At the r2SCAN meta-GGA level, MnN2W [P63/mmc] (remark: doubtful) shows an elastic Debye temperature θD of 521.1 K. According to r2SCAN-L, CoCuTi [I4mm] (+2.4% biaxial strain in the (001) plane, other dimensions held) has a net magnetic moment μ of 0.18 μ_B/atom. At the BLYP level, TiMoGe [Pnma] (+2% uniaxial strain along [010]) shows a density of states within about 0.4 eV of the Fermi energy of 0.562 states/eV per atom. At the r2SCAN meta-GGA level, Ag2Cr2S6Sn [C2/m] (C2/m order with 67% unlike pairs) shows a maximum spin magnetic moment on a single atom of 3.018 μ_B.